Calculated properties

We ran GLLB-SC on double perovskite Cs2AgInF6 (Fm-3m) (remark: doubtful) and found that its harmonic mean of the directional hole effective masses is 2.433 m_0. We ran PBEsol on a sheet of Sn3ZnO4 (+4.5% biaxial strain in its plane) and found that its harmonic mean of the directional hole effective masses is 3.032 m_0 and its average in-plane stress (tensile positive) is 2.962 N/m. We ran PBE on Hf₈O₁₃ (R3̄) (remark: doubtful) and found that its harmonic mean of the directional hole effective masses is 0.709 m_0. When Na₄FeO₃ (Cc) is calculated with PBEsol (remark: doubtful), the harmonic mean of the directional hole effective masses is 2.265 m_0.